{"compound": "copper gallium ditelluride", "space_group": "P-4m2", "system": "temperature: 300", "method": "Boltzmann equation in PET-MAD, on a structure that the potential relaxed and DFT didn't", "mean phonon thermal conductivity κ_ph at 300 K from the Peierls-Boltzmann equation with a learned interatomic potential [W m⁻¹ K⁻¹]": 14.84, "BTE-calculated κ_latt in the direction of easiest heat flow at 300 K (ML interatomic potential) [W m⁻¹ K⁻¹]": 15.44, "lattice thermal conductivity along the least conductive direction at 300 K (BTE, machine-learned potential) [W m⁻¹ K⁻¹]": 13.63, "anisotropy factor κ_lat(max)/κ_lat(min) at T = 300 K from the BTE with MLIP force constants": 1.13, "direction-averaged LTC in the isotopically pure limit at 300 K (MLP-based phonon BTE) [W m⁻¹ K⁻¹]": 15.25, "avg. phonon linewidth/frequency (300 K, BTE, ML potential) [%]": 0.92, "observed": "CuGaTe2 (chalcopyrite, I-42d): thermal conductivity = 0.064 W/(cm K)"}
{"compound": "Cu3TaTe3Se", "space_group": "R3m", "system": "temperature: 300", "method": "Boltzmann equation in PET-MAD, on a structure that the potential relaxed and DFT didn't", "mean phonon thermal conductivity κ_ph at 300 K from the Peierls-Boltzmann equation with a learned interatomic potential [W m⁻¹ K⁻¹]": 5.25, "BTE-calculated κ_latt in the direction of easiest heat flow at 300 K (ML interatomic potential) [W m⁻¹ K⁻¹]": 5.63, "lattice thermal conductivity along the least conductive direction at 300 K (BTE, machine-learned potential) [W m⁻¹ K⁻¹]": 5.06, "anisotropy factor κ_lat(max)/κ_lat(min) at T = 300 K from the BTE with MLIP force constants": 1.11, "direction-averaged LTC in the isotopically pure limit at 300 K (MLP-based phonon BTE) [W m⁻¹ K⁻¹]": 5.31, "avg. phonon linewidth/frequency (300 K, BTE, ML potential) [%]": 1.48}
{"compound": "Ca3 O4 V1", "space_group": "Pm-3m", "system": "temperature: 300", "method": "Boltzmann equation in PET-OMat, on a structure that the potential relaxed and DFT didn't", "mean phonon thermal conductivity κ_ph at 300 K from the Peierls-Boltzmann equation with a learned interatomic potential [W m⁻¹ K⁻¹]": 11.05, "BTE-calculated κ_latt in the direction of easiest heat flow at 300 K (ML interatomic potential) [W m⁻¹ K⁻¹]": 11.05, "lattice thermal conductivity along the least conductive direction at 300 K (BTE, machine-learned potential) [W m⁻¹ K⁻¹]": 11.05, "anisotropy factor κ_lat(max)/κ_lat(min) at T = 300 K from the BTE with MLIP force constants": 1.00, "direction-averaged LTC in the isotopically pure limit at 300 K (MLP-based phonon BTE) [W m⁻¹ K⁻¹]": 11.12, "avg. phonon linewidth/frequency (300 K, BTE, ML potential) [%]": 3.34}
{"compound": "B2 Ge1 Ni1 O6", "space_group": "R-3", "system": "temperature: 300", "method": "Boltzmann equation in PET-OMat, on a structure that the potential relaxed and DFT didn't", "remark": "without scattering by spins", "mean phonon thermal conductivity κ_ph at 300 K from the Peierls-Boltzmann equation with a learned interatomic potential [W m⁻¹ K⁻¹]": 15.78, "BTE-calculated κ_latt in the direction of easiest heat flow at 300 K (ML interatomic potential) [W m⁻¹ K⁻¹]": 17.18, "lattice thermal conductivity along the least conductive direction at 300 K (BTE, machine-learned potential) [W m⁻¹ K⁻¹]": 12.98, "anisotropy factor κ_lat(max)/κ_lat(min) at T = 300 K from the BTE with MLIP force constants": 1.32, "direction-averaged LTC in the isotopically pure limit at 300 K (MLP-based phonon BTE) [W m⁻¹ K⁻¹]": 16.29, "300 K lattice thermal conductivity (LTC) along a from the Peierls–Boltzmann equation using a machine-learned potential [W m⁻¹ K⁻¹]": 17.18}
{"compound": "Ca2 O5 Tl2", "space_group": "Cmc21", "system": "temperature: 300", "method": "Boltzmann equation in PET-MAD, on a structure that the potential relaxed and DFT didn't", "mean phonon thermal conductivity κ_ph at 300 K from the Peierls-Boltzmann equation with a learned interatomic potential [W m⁻¹ K⁻¹]": 3.02, "BTE-calculated κ_latt in the direction of easiest heat flow at 300 K (ML interatomic potential) [W m⁻¹ K⁻¹]": 4.46, "lattice thermal conductivity along the least conductive direction at 300 K (BTE, machine-learned potential) [W m⁻¹ K⁻¹]": 2.01, "anisotropy factor κ_lat(max)/κ_lat(min) at T = 300 K from the BTE with MLIP force constants": 2.21, "direction-averaged LTC in the isotopically pure limit at 300 K (MLP-based phonon BTE) [W m⁻¹ K⁻¹]": 3.03, "avg. phonon linewidth/frequency (300 K, BTE, ML potential) [%]": 3.83}
{"compound": "Rb7NbBi2Sb2", "space_group": "P21", "system": "temperature: 300", "method": "Boltzmann equation in PET-MAD, on a structure that the potential relaxed and DFT didn't", "mean phonon thermal conductivity κ_ph at 300 K from the Peierls-Boltzmann equation with a learned interatomic potential [W m⁻¹ K⁻¹]": 0.20, "BTE-calculated κ_latt in the direction of easiest heat flow at 300 K (ML interatomic potential) [W m⁻¹ K⁻¹]": 0.20, "lattice thermal conductivity along the least conductive direction at 300 K (BTE, machine-learned potential) [W m⁻¹ K⁻¹]": 0.19, "anisotropy factor κ_lat(max)/κ_lat(min) at T = 300 K from the BTE with MLIP force constants": 1.06, "direction-averaged LTC in the isotopically pure limit at 300 K (MLP-based phonon BTE) [W m⁻¹ K⁻¹]": 0.20, "avg. phonon linewidth/frequency (300 K, BTE, ML potential) [%]": 5.24}
{"compound": "B1 Cu1 Se2", "space_group": "I-42d", "system": "temperature: 300", "method": "Boltzmann equation in PET-MAD, on a structure that the potential relaxed and DFT didn't", "mean phonon thermal conductivity κ_ph at 300 K from the Peierls-Boltzmann equation with a learned interatomic potential [W m⁻¹ K⁻¹]": 6.48, "BTE-calculated κ_latt in the direction of easiest heat flow at 300 K (ML interatomic potential) [W m⁻¹ K⁻¹]": 6.98, "lattice thermal conductivity along the least conductive direction at 300 K (BTE, machine-learned potential) [W m⁻¹ K⁻¹]": 6.23, "anisotropy factor κ_lat(max)/κ_lat(min) at T = 300 K from the BTE with MLIP force constants": 1.12, "direction-averaged LTC in the isotopically pure limit at 300 K (MLP-based phonon BTE) [W m⁻¹ K⁻¹]": 6.69, "avg. phonon linewidth/frequency (300 K, BTE, ML potential) [%]": 1.44}
{"compound": "Cu1 Na2 Np1 O4", "space_group": "Cmmm", "system": "temperature: 300", "method": "Boltzmann equation in PET-OMat, on a structure that the potential relaxed and DFT didn't", "mean phonon thermal conductivity κ_ph at 300 K from the Peierls-Boltzmann equation with a learned interatomic potential [W m⁻¹ K⁻¹]": 2.19, "BTE-calculated κ_latt in the direction of easiest heat flow at 300 K (ML interatomic potential) [W m⁻¹ K⁻¹]": 3.05, "lattice thermal conductivity along the least conductive direction at 300 K (BTE, machine-learned potential) [W m⁻¹ K⁻¹]": 0.85, "anisotropy factor κ_lat(max)/κ_lat(min) at T = 300 K from the BTE with MLIP force constants": 3.59, "direction-averaged LTC in the isotopically pure limit at 300 K (MLP-based phonon BTE) [W m⁻¹ K⁻¹]": 2.20, "avg. phonon linewidth/frequency (300 K, BTE, ML potential) [%]": 6.50}
{"compound": "Mg1 O3 Pd1", "space_group": "R-3", "system": "temperature: 300", "method": "Boltzmann equation in PET-MAD, on a structure that the potential relaxed and DFT didn't", "mean phonon thermal conductivity κ_ph at 300 K from the Peierls-Boltzmann equation with a learned interatomic potential [W m⁻¹ K⁻¹]": 20.27, "BTE-calculated κ_latt in the direction of easiest heat flow at 300 K (ML interatomic potential) [W m⁻¹ K⁻¹]": 22.40, "lattice thermal conductivity along the least conductive direction at 300 K (BTE, machine-learned potential) [W m⁻¹ K⁻¹]": 16.03, "anisotropy factor κ_lat(max)/κ_lat(min) at T = 300 K from the BTE with MLIP force constants": 1.40, "direction-averaged LTC in the isotopically pure limit at 300 K (MLP-based phonon BTE) [W m⁻¹ K⁻¹]": 20.83, "avg. phonon linewidth/frequency (300 K, BTE, ML potential) [%]": 0.86}
{"compound": "Ba1 Pb1 S3", "space_group": "Pnma", "system": "temperature: 300", "method": "Boltzmann equation in PET-MAD, on a structure that the potential relaxed and DFT didn't", "mean phonon thermal conductivity κ_ph at 300 K from the Peierls-Boltzmann equation with a learned interatomic potential [W m⁻¹ K⁻¹]": 1.73, "BTE-calculated κ_latt in the direction of easiest heat flow at 300 K (ML interatomic potential) [W m⁻¹ K⁻¹]": 2.45, "lattice thermal conductivity along the least conductive direction at 300 K (BTE, machine-learned potential) [W m⁻¹ K⁻¹]": 1.37, "anisotropy factor κ_lat(max)/κ_lat(min) at T = 300 K from the BTE with MLIP force constants": 1.79, "direction-averaged LTC in the isotopically pure limit at 300 K (MLP-based phonon BTE) [W m⁻¹ K⁻¹]": 1.74, "avg. phonon linewidth/frequency (300 K, BTE, ML potential) [%]": 2.90}
{"compound": "silicon(IV) oxide", "space_group": "C2/c", "system": "temperature: 300", "method": "Boltzmann equation in PET-MAD, on a structure that the potential relaxed and DFT didn't", "mean phonon thermal conductivity κ_ph at 300 K from the Peierls-Boltzmann equation with a learned interatomic potential [W m⁻¹ K⁻¹]": 5.46, "BTE-calculated κ_latt in the direction of easiest heat flow at 300 K (ML interatomic potential) [W m⁻¹ K⁻¹]": 7.34, "lattice thermal conductivity along the least conductive direction at 300 K (BTE, machine-learned potential) [W m⁻¹ K⁻¹]": 4.37, "anisotropy factor κ_lat(max)/κ_lat(min) at T = 300 K from the BTE with MLIP force constants": 1.68, "direction-averaged LTC in the isotopically pure limit at 300 K (MLP-based phonon BTE) [W m⁻¹ K⁻¹]": 5.47, "avg. phonon linewidth/frequency (300 K, BTE, ML potential) [%]": 1.30, "observed": "SiO2 (amorphous, fused quartz glass): thermal conductivity = 1.4 W/(m K)"}
{"compound": "K4 Li1 Na3 Si8", "space_group": "P21/c", "system": "temperature: 300", "method": "Boltzmann equation in PET-MAD, on a structure that the potential relaxed and DFT didn't", "mean phonon thermal conductivity κ_ph at 300 K from the Peierls-Boltzmann equation with a learned interatomic potential [W m⁻¹ K⁻¹]": 0.49, "BTE-calculated κ_latt in the direction of easiest heat flow at 300 K (ML interatomic potential) [W m⁻¹ K⁻¹]": 0.53, "lattice thermal conductivity along the least conductive direction at 300 K (BTE, machine-learned potential) [W m⁻¹ K⁻¹]": 0.46, "anisotropy factor κ_lat(max)/κ_lat(min) at T = 300 K from the BTE with MLIP force constants": 1.17, "direction-averaged LTC in the isotopically pure limit at 300 K (MLP-based phonon BTE) [W m⁻¹ K⁻¹]": 0.49, "avg. phonon linewidth/frequency (300 K, BTE, ML potential) [%]": 5.60}
{"compound": "Ge1 O8 Th1 Zr2", "space_group": "P-421c", "system": "temperature: 300", "method": "Boltzmann equation in PET-MAD, on a structure that the potential relaxed and DFT didn't", "mean phonon thermal conductivity κ_ph at 300 K from the Peierls-Boltzmann equation with a learned interatomic potential [W m⁻¹ K⁻¹]": 3.94, "BTE-calculated κ_latt in the direction of easiest heat flow at 300 K (ML interatomic potential) [W m⁻¹ K⁻¹]": 4.79, "lattice thermal conductivity along the least conductive direction at 300 K (BTE, machine-learned potential) [W m⁻¹ K⁻¹]": 2.22, "anisotropy factor κ_lat(max)/κ_lat(min) at T = 300 K from the BTE with MLIP force constants": 2.16, "direction-averaged LTC in the isotopically pure limit at 300 K (MLP-based phonon BTE) [W m⁻¹ K⁻¹]": 3.95, "avg. phonon linewidth/frequency (300 K, BTE, ML potential) [%]": 1.84}
{"compound": "Be5 S1 Se4", "space_group": "I-4m2", "system": "temperature: 300", "method": "Boltzmann equation in PET-MAD, on a structure that the potential relaxed and DFT didn't", "mean phonon thermal conductivity κ_ph at 300 K from the Peierls-Boltzmann equation with a learned interatomic potential [W m⁻¹ K⁻¹]": 65.90, "BTE-calculated κ_latt in the direction of easiest heat flow at 300 K (ML interatomic potential) [W m⁻¹ K⁻¹]": 75.68, "lattice thermal conductivity along the least conductive direction at 300 K (BTE, machine-learned potential) [W m⁻¹ K⁻¹]": 46.33, "anisotropy factor κ_lat(max)/κ_lat(min) at T = 300 K from the BTE with MLIP force constants": 1.63, "direction-averaged LTC in the isotopically pure limit at 300 K (MLP-based phonon BTE) [W m⁻¹ K⁻¹]": 103.71, "avg. phonon linewidth/frequency (300 K, BTE, ML potential) [%]": 0.22}
{"compound": "zinc tin nitride", "space_group": "P-4m2", "system": "temperature: 300, grain: 20", "method": "Boltzmann equation in PET-MAD, on a structure that the potential relaxed and DFT didn't", "mean phonon thermal conductivity κ_ph at 300 K from the Peierls-Boltzmann equation with a learned interatomic potential [W m⁻¹ K⁻¹]": 62.27, "BTE-calculated κ_latt in the direction of easiest heat flow at 300 K (ML interatomic potential) [W m⁻¹ K⁻¹]": 66.19, "lattice thermal conductivity along the least conductive direction at 300 K (BTE, machine-learned potential) [W m⁻¹ K⁻¹]": 54.44, "anisotropy factor κ_lat(max)/κ_lat(min) at T = 300 K from the BTE with MLIP force constants": 1.22, "direction-averaged LTC in the isotopically pure limit at 300 K (MLP-based phonon BTE) [W m⁻¹ K⁻¹]": 74.21, "avg. phonon linewidth/frequency (300 K, BTE, ML potential) [%]": 0.40}
{"compound": "beta-K2SO4-type dibarium silicate", "system": "temperature: 300", "method": "Boltzmann equation in PET-MAD, on a structure that the potential relaxed and DFT didn't", "mean phonon thermal conductivity κ_ph at 300 K from the Peierls-Boltzmann equation with a learned interatomic potential [W m⁻¹ K⁻¹]": 0.95, "BTE-calculated κ_latt in the direction of easiest heat flow at 300 K (ML interatomic potential) [W m⁻¹ K⁻¹]": 1.11, "lattice thermal conductivity along the least conductive direction at 300 K (BTE, machine-learned potential) [W m⁻¹ K⁻¹]": 0.72, "anisotropy factor κ_lat(max)/κ_lat(min) at T = 300 K from the BTE with MLIP force constants": 1.54, "direction-averaged LTC in the isotopically pure limit at 300 K (MLP-based phonon BTE) [W m⁻¹ K⁻¹]": 0.95, "avg. phonon linewidth/frequency (300 K, BTE, ML potential) [%]": 6.08}
{"compound": "As4 Ba2 Cd2 Ce1", "space_group": "R-3m", "system": "temperature: 300", "method": "Boltzmann equation in PET-OMat, on a structure that the potential relaxed and DFT didn't", "mean phonon thermal conductivity κ_ph at 300 K from the Peierls-Boltzmann equation with a learned interatomic potential [W m⁻¹ K⁻¹]": 2.62, "BTE-calculated κ_latt in the direction of easiest heat flow at 300 K (ML interatomic potential) [W m⁻¹ K⁻¹]": 2.97, "lattice thermal conductivity along the least conductive direction at 300 K (BTE, machine-learned potential) [W m⁻¹ K⁻¹]": 1.92, "anisotropy factor κ_lat(max)/κ_lat(min) at T = 300 K from the BTE with MLIP force constants": 1.54, "direction-averaged LTC in the isotopically pure limit at 300 K (MLP-based phonon BTE) [W m⁻¹ K⁻¹]": 2.63, "avg. phonon linewidth/frequency (300 K, BTE, ML potential) [%]": 2.25}
{"compound": "dinickel orthosilicate", "space_group": "Fd-3m", "system": "temperature: 300", "method": "Boltzmann equation in PET-OMat, on a structure that the potential relaxed and DFT didn't", "remark": "without scattering by spins", "mean phonon thermal conductivity κ_ph at 300 K from the Peierls-Boltzmann equation with a learned interatomic potential [W m⁻¹ K⁻¹]": 24.67, "BTE-calculated κ_latt in the direction of easiest heat flow at 300 K (ML interatomic potential) [W m⁻¹ K⁻¹]": 24.67, "lattice thermal conductivity along the least conductive direction at 300 K (BTE, machine-learned potential) [W m⁻¹ K⁻¹]": 24.67, "anisotropy factor κ_lat(max)/κ_lat(min) at T = 300 K from the BTE with MLIP force constants": 1.00, "direction-averaged LTC in the isotopically pure limit at 300 K (MLP-based phonon BTE) [W m⁻¹ K⁻¹]": 25.27, "300 K lattice thermal conductivity (LTC) along a from the Peierls–Boltzmann equation using a machine-learned potential [W m⁻¹ K⁻¹]": 24.67}
{"compound": "F6 Mg1 Na1 Y1", "space_group": "P3", "system": "temperature: 300", "method": "Boltzmann equation in PET-MAD, on a structure that the potential relaxed and DFT didn't", "mean phonon thermal conductivity κ_ph at 300 K from the Peierls-Boltzmann equation with a learned interatomic potential [W m⁻¹ K⁻¹]": 2.45, "BTE-calculated κ_latt in the direction of easiest heat flow at 300 K (ML interatomic potential) [W m⁻¹ K⁻¹]": 2.46, "lattice thermal conductivity along the least conductive direction at 300 K (BTE, machine-learned potential) [W m⁻¹ K⁻¹]": 2.44, "anisotropy factor κ_lat(max)/κ_lat(min) at T = 300 K from the BTE with MLIP force constants": 1.01, "direction-averaged LTC in the isotopically pure limit at 300 K (MLP-based phonon BTE) [W m⁻¹ K⁻¹]": 2.45, "avg. phonon linewidth/frequency (300 K, BTE, ML potential) [%]": 4.30}
{"compound": "aluminium antimonate", "space_group": "Cmmm", "system": "temperature: 300", "method": "Boltzmann equation in PET-MAD, on a structure that the potential relaxed and DFT didn't", "mean phonon thermal conductivity κ_ph at 300 K from the Peierls-Boltzmann equation with a learned interatomic potential [W m⁻¹ K⁻¹]": 41.01, "BTE-calculated κ_latt in the direction of easiest heat flow at 300 K (ML interatomic potential) [W m⁻¹ K⁻¹]": 54.11, "lattice thermal conductivity along the least conductive direction at 300 K (BTE, machine-learned potential) [W m⁻¹ K⁻¹]": 26.23, "anisotropy factor κ_lat(max)/κ_lat(min) at T = 300 K from the BTE with MLIP force constants": 2.06, "direction-averaged LTC in the isotopically pure limit at 300 K (MLP-based phonon BTE) [W m⁻¹ K⁻¹]": 41.43, "avg. phonon linewidth/frequency (300 K, BTE, ML potential) [%]": 0.80}
{"compound": "Cu2 Ga1 O8 Pb3 Si1 Tl1", "space_group": "P-1", "system": "temperature: 300", "method": "Boltzmann equation in PET-MAD, on a structure that the potential relaxed and DFT didn't", "mean phonon thermal conductivity κ_ph at 300 K from the Peierls-Boltzmann equation with a learned interatomic potential [W m⁻¹ K⁻¹]": 0.52, "BTE-calculated κ_latt in the direction of easiest heat flow at 300 K (ML interatomic potential) [W m⁻¹ K⁻¹]": 0.70, "lattice thermal conductivity along the least conductive direction at 300 K (BTE, machine-learned potential) [W m⁻¹ K⁻¹]": 0.35, "anisotropy factor κ_lat(max)/κ_lat(min) at T = 300 K from the BTE with MLIP force constants": 2.00, "direction-averaged LTC in the isotopically pure limit at 300 K (MLP-based phonon BTE) [W m⁻¹ K⁻¹]": 0.52, "avg. phonon linewidth/frequency (300 K, BTE, ML potential) [%]": 5.13}
{"compound": "Se6 Ti1 Tl2 W2", "space_group": "P-62m", "system": "temperature: 300", "method": "Boltzmann equation in PET-MAD, on a structure that the potential relaxed and DFT didn't", "mean phonon thermal conductivity κ_ph at 300 K from the Peierls-Boltzmann equation with a learned interatomic potential [W m⁻¹ K⁻¹]": 2.03, "BTE-calculated κ_latt in the direction of easiest heat flow at 300 K (ML interatomic potential) [W m⁻¹ K⁻¹]": 2.88, "lattice thermal conductivity along the least conductive direction at 300 K (BTE, machine-learned potential) [W m⁻¹ K⁻¹]": 0.31, "anisotropy factor κ_lat(max)/κ_lat(min) at T = 300 K from the BTE with MLIP force constants": 9.24, "direction-averaged LTC in the isotopically pure limit at 300 K (MLP-based phonon BTE) [W m⁻¹ K⁻¹]": 2.12, "avg. phonon linewidth/frequency (300 K, BTE, ML potential) [%]": 2.01}
{"compound": "Cd2 Ge1 S4", "space_group": "Pnma", "system": "temperature: 300", "method": "Boltzmann equation in PET-MAD, on a structure that the potential relaxed and DFT didn't", "mean phonon thermal conductivity κ_ph at 300 K from the Peierls-Boltzmann equation with a learned interatomic potential [W m⁻¹ K⁻¹]": 1.13, "BTE-calculated κ_latt in the direction of easiest heat flow at 300 K (ML interatomic potential) [W m⁻¹ K⁻¹]": 1.51, "lattice thermal conductivity along the least conductive direction at 300 K (BTE, machine-learned potential) [W m⁻¹ K⁻¹]": 0.79, "anisotropy factor κ_lat(max)/κ_lat(min) at T = 300 K from the BTE with MLIP force constants": 1.92, "direction-averaged LTC in the isotopically pure limit at 300 K (MLP-based phonon BTE) [W m⁻¹ K⁻¹]": 1.14, "avg. phonon linewidth/frequency (300 K, BTE, ML potential) [%]": 4.81}
{"compound": "As1 I1 Mg1 Zn1", "space_group": "R-3m", "system": "temperature: 300", "method": "Boltzmann equation in PET-MAD, on a structure that the potential relaxed and DFT didn't", "mean phonon thermal conductivity κ_ph at 300 K from the Peierls-Boltzmann equation with a learned interatomic potential [W m⁻¹ K⁻¹]": 1.70, "BTE-calculated κ_latt in the direction of easiest heat flow at 300 K (ML interatomic potential) [W m⁻¹ K⁻¹]": 2.28, "direction-averaged LTC in the isotopically pure limit at 300 K (MLP-based phonon BTE) [W m⁻¹ K⁻¹]": 1.70, "avg. phonon linewidth/frequency (300 K, BTE, ML potential) [%]": 5.19, "relative coherence contribution to the lattice thermal conductivity at 300 K (BTE, machine-learned potential) [%]": 11.66, "fractional four-phonon scattering rate Γ_4/Γ_tot of heat-carrying phonons at 300 K from the Boltzmann transport equation (BTE) using an ML interatomic potential [%]": 7.3}